Simulation summary

| Formula | System | Method | Remark | Result |
|---|---|---|---|---|
| Mg-doped GaSb (F-43m, 6.25% of Ga sites substituted, 1.1×10²¹ cm⁻³) | ordered neutral dopants, r2SCAN+rVV10 lattice parameters of the pristine host, spin-orbit coupling neglected | TASK on r2SCAN geometries | not checked against measurements | relative band velocity at EF (doped/undoped, with the dopant-array band-folding correction) 0.94; unfolded spectral weight at the Fermi level 90 %; Mg-projected weight of the band at EF 0.7 %; Fermi-surface band character from the original atom on the dopant site, before substitution 1.5 % |
| O-doped Si (Fd-3m, 3.9×10²⁰ cm⁻³, 0.781 at.% substitutional O) | non-SOC calculation, ordered array of charge-neutral dopants, local symmetry C2v, undoped lattice constants from r2SCAN | LAK on r2SCAN geometries | not checked against measurements | conduction band velocity renormalization v/v_undoped at the nominal Fermi level for one electron per dopant (corrected for Brillouin-zone folding) 0.97; spectral weight of the unfolded conduction band at the level corresponding to one electron per dopant 92 %; projection of the conduction band onto O atoms at the Fermi energy for one electron per dopant atom 0.5 %; conduction-band character from the original atom on the dopant site before substitution, at the one-electron-per-dopant Fermi level 0.8 % |